Computed values

## InAl2N3 (Cmc21)
r2SCAN results
cell volume per atom: 11.9 Å³/atom

## Rb2CuTaTe4 (Fddd, orthorhombic)
r2SCAN+rVV10 results
cell volume per atom: 36.2 Å³/atom

## Bi6SnO12 (R-3, rhombohedral)
r2SCAN results
cell volume per atom: 15.1 Å³/atom

## elpasolite Rb2NaAlF6 (Fm-3m, cubic)
r2SCAN results
cell volume per atom: 14.2 Å³/atom

## Ta3NbB (Cmcm, orthorhombic)
r2SCAN+rVV10 results
cell volume per atom: 15.3 Å³/atom

## Sr3AsP2 (P-62m, hexagonal)
r2SCAN+rVV10 results
cell volume per atom: 29.0 Å³/atom

## LaGaSe2 (R-3m, rhombohedral)
HSE06 results
cell volume per atom: 29.7 Å³/atom

## La3MgO (Pm-3m)
r2SCAN+rVV10 results
cell volume per atom: 26.5 Å³/atom